{"formula": "Pt5Cu3", "sg": "R-3m", "case": "interstitial He", "xc": "DFT-r2SCAN", "remark": "with a doubt in its output", "interstitial helium binding energy [eV]": -2.77}
{"formula": "rhombohedral Sc6IrO12", "sg": "R-3", "case": "interstitial He", "xc": "DFT-r2SCAN", "interstitial helium binding energy [eV]": -1.23, "relaxation volume of one He interstitial [Å^3]": 2.6, "change in total magnetic moment of the cell on adding one He atom [Bohr magnetons]": 0.00}
{"formula": "MgCd3Te4", "sg": "P-43m", "case": "interstitial He", "xc": "r2SCAN+rVV10", "interstitial helium binding energy [eV]": -0.29, "relaxation volume of one He interstitial [Å^3]": 4.7, "change in total magnetic moment of the cell on adding one He atom [Bohr magnetons]": 0.00}
{"formula": "Ta2GaC MAX phase", "case": "interstitial He", "xc": "DFT-r2SCAN", "interstitial helium binding energy [eV]": -3.52, "relaxation volume of one He interstitial [Å^3]": 7.5, "change in total magnetic moment of the cell on adding one He atom [Bohr magnetons]": 0.00}
{"formula": "Np2Ir3Ga", "sg": "P63/mmc", "case": "interstitial He", "xc": "DFT-r2SCAN", "interstitial helium binding energy [eV]": -3.09, "relaxation volume of one He interstitial [Å^3]": 7.1, "change in total magnetic moment of the cell on adding one He atom [Bohr magnetons]": 0.21}
{"formula": "orthorhombic Hf2ZrNi4Si4", "sg": "Immm", "case": "interstitial He", "xc": "DFT-r2SCAN", "interstitial helium binding energy [eV]": -3.77, "relaxation volume of one He interstitial [Å^3]": 6.6, "change in total magnetic moment of the cell on adding one He atom [Bohr magnetons]": 0.00}
{"formula": "Zr3Al3C", "sg": "Fd-3m", "case": "interstitial He", "xc": "DFT-r2SCAN", "interstitial helium binding energy [eV]": -2.19, "relaxation volume of one He interstitial [Å^3]": 0.1, "change in total magnetic moment of the cell on adding one He atom [Bohr magnetons]": 0.00}
{"formula": "monoclinic Rh2SnGe", "sg": "P21/c", "case": "interstitial He", "xc": "DFT-r2SCAN", "interstitial helium binding energy [eV]": -2.44, "relaxation volume of one He interstitial [Å^3]": 6.7, "change in total magnetic moment of the cell on adding one He atom [Bohr magnetons]": 0.00}
{"formula": "V8Ga", "sg": "C2/m", "case": "interstitial He", "xc": "DFT-r2SCAN", "interstitial helium binding energy [eV]": -3.38, "relaxation volume of one He interstitial [Å^3]": 5.3, "change in total magnetic moment of the cell on adding one He atom [Bohr magnetons]": 0.91}
{"formula": "hexagonal WCo7", "sg": "P-6m2", "case": "interstitial He", "xc": "DFT-r2SCAN", "interstitial helium binding energy [eV]": -4.50, "relaxation volume of one He interstitial [Å^3]": 8.5, "change in total magnetic moment of the cell on adding one He atom [Bohr magnetons]": 1.85}
{"formula": "orthorhombic Ti5P3", "sg": "Pnma", "case": "interstitial He", "xc": "DFT-r2SCAN", "interstitial helium binding energy [eV]": -3.11, "relaxation volume of one He interstitial [Å^3]": 7.2, "change in total magnetic moment of the cell on adding one He atom [Bohr magnetons]": 0.00}
{"formula": "orthorhombic Hf3GeN", "sg": "Cmcm", "case": "interstitial He", "xc": "DFT-r2SCAN", "interstitial helium binding energy [eV]": -3.23, "relaxation volume of one He interstitial [Å^3]": 4.9, "change in total magnetic moment of the cell on adding one He atom [Bohr magnetons]": 0.00}
{"formula": "hexagonal Sr2Pt7Ga12", "sg": "P-6", "case": "interstitial He", "xc": "DFT-r2SCAN", "interstitial helium binding energy [eV]": -1.78, "relaxation volume of one He interstitial [Å^3]": 4.9, "change in total magnetic moment of the cell on adding one He atom [Bohr magnetons]": 0.00}
{"formula": "orthorhombic Zr3GaC", "sg": "Cmcm", "case": "interstitial He", "xc": "DFT-r2SCAN", "interstitial helium binding energy [eV]": -2.18, "relaxation volume of one He interstitial [Å^3]": 2.1, "change in total magnetic moment of the cell on adding one He atom [Bohr magnetons]": 0.00}
{"formula": "monoclinic Zr6P2O", "sg": "C2/m", "case": "interstitial He", "xc": "DFT-r2SCAN", "remark": "in a cell of 18 atoms", "interstitial helium binding energy [eV]": -2.61, "relaxation volume of one He interstitial [Å^3]": 5.8}
{"formula": "hexagonal Hf4SiN3", "sg": "P63/mmc", "case": "interstitial He", "xc": "DFT-r2SCAN", "remark": "with the framework broken", "interstitial helium binding energy [eV]": -2.46}
{"formula": "orthorhombic Sc3SeS2", "sg": "Immm", "case": "interstitial He", "xc": "DFT-r2SCAN", "interstitial helium binding energy [eV]": -2.28, "relaxation volume of one He interstitial [Å^3]": 9.6, "change in total magnetic moment of the cell on adding one He atom [Bohr magnetons]": 0.00}
{"formula": "HgCd3Te4", "sg": "I-42m", "case": "interstitial He", "xc": "DFT-r2SCAN", "interstitial helium binding energy [eV]": -0.31, "relaxation volume of one He interstitial [Å^3]": 3.3, "change in total magnetic moment of the cell on adding one He atom [Bohr magnetons]": 0.00}
{"formula": "rhombohedral Sc8CS4", "sg": "R-3m", "case": "interstitial He", "xc": "DFT-r2SCAN", "interstitial helium binding energy [eV]": -1.58, "relaxation volume of one He interstitial [Å^3]": 5.7, "change in total magnetic moment of the cell on adding one He atom [Bohr magnetons]": 0.00}
{"formula": "Hf6C5", "sg": "C2/m", "case": "interstitial He", "xc": "DFT-r2SCAN", "interstitial helium binding energy [eV]": -2.80, "relaxation volume of one He interstitial [Å^3]": 4.2, "change in total magnetic moment of the cell on adding one He atom [Bohr magnetons]": 0.00}
{"formula": "Ni25Si9", "sg": "P-3", "case": "interstitial He", "xc": "DFT-r2SCAN", "interstitial helium binding energy [eV]": -3.47, "relaxation volume of one He interstitial [Å^3]": 6.3, "change in total magnetic moment of the cell on adding one He atom [Bohr magnetons]": 0.00}
{"formula": "rhombohedral Fe3Ga2", "sg": "R-3m", "case": "interstitial He", "xc": "DFT-r2SCAN", "interstitial helium binding energy [eV]": -1.08, "relaxation volume of one He interstitial [Å^3]": 5.2, "change in total magnetic moment of the cell on adding one He atom [Bohr magnetons]": 0.60}
{"formula": "monoclinic HfZr5C4", "sg": "C2/m", "case": "interstitial He", "xc": "DFT-r2SCAN", "interstitial helium binding energy [eV]": -2.08, "relaxation volume of one He interstitial [Å^3]": 4.9, "change in total magnetic moment of the cell on adding one He atom [Bohr magnetons]": 0.00}
{"formula": "cubic Hg2Ru2O7", "sg": "Fd-3m", "case": "interstitial He", "xc": "DFT-r2SCAN", "interstitial helium binding energy [eV]": -1.09, "relaxation volume of one He interstitial [Å^3]": 2.9, "change in total magnetic moment of the cell on adding one He atom [Bohr magnetons]": 0.00}